DFT results

## prereaction complex for the ligand exchange TaH2(CH3O)3(g) + BH3(g) → TaH3(CH3O)2(g) + BH2OCH3(g), spin singlet
PW6B95-D3(BJ)//ωB97X-D3(BJ) results
remark: not checked against measurements
enthalpy change from the free reactants at 298 K: -183.2 kJ mol⁻¹

## bare (10-10) face of beta-Si3N4, surface Si atom (bonded to 3 N, and to Cl of the adsorbate; 0.5 Å above the adsorbate-free surface's top heavy atom; one of 2 alike) beside reacted AlCl3 (split into AlCl (on N) and 2 × Cl (on Si)), adsorption density 0.76 nm⁻²
r2SCAN ΔSCF on r2SCAN+rVV10 geometries results
remark: its lab check passed, but had no case like this; other products may be lower
Si 2p3/2 BE (vs. E_vac of the adsorbate-free surface, one-point calibration to experiment): 108.21 eV
Si 2p3/2 core-level shift with respect to the substrate line: 0.82 eV
initial-state component of the Si 2p3/2 binding energy shift with respect to the substrate line: 0.71 eV
Si 2p3/2 core-level shift from the substrate line (final-state part only): 0.11 eV

## amorphous InGaZnO4 with an O vacancy, 168-atom cell, configuration 6
HISS + transition-state theory with r2SCAN prefactors results
remark: a learned potential made the glass; not checked against measurements
log10 D (cm²/s) at 100 °C, EF at the CBM, with trapping in charge state 0: -21.3
log10 D (cm²/s) at 200 °C, EF at the CBM, with trapping in charge state 0: -17.2
log10 D (cm²/s) at 300 °C, EF at the CBM, with trapping in charge state 0: -14.6
log10 D (cm²/s) at 400 °C, EF at the CBM, with trapping in charge state 0: -12.7

## am-Ga2O3, Ga atom (with a share of the trapped electrons; neighbours O at 1.87, 1.91, 1.96 and 1.99 Å; nearest metal Ga at 2.64 Å; 1.67 Å from the defect) at an O vacancy (charge 0; the missing O was bonded to 3 Ga; nearest metals Ga at 1.7 Å, Ga at 1.7 Å, Ga at 2.1 Å, Ga at 3.1 Å and Ga at 3.2 Å)
DFT-r2SCAN results
remark: not checked against measurements; a learned potential made the glass; with the core hole its sign may differ
initial-state Ga 1s binding energy relative to the average for gallium in the defect-free film: -0.38 eV
initial-state chemical shift of the Ga 1s XPS binding energy from the same atom's defect-free value: 0.26 eV